{"formula": "SnTaV2", "sg": "Cmcm", "case": "at the lattice parameters of Ti2TaSn", "xc": "r²SCAN", "mean nearest-neighbour (NN) spacing [Å]": 2.693, "⟨dNN⟩ (V site, 12-fold coordination) [Å]": 2.942}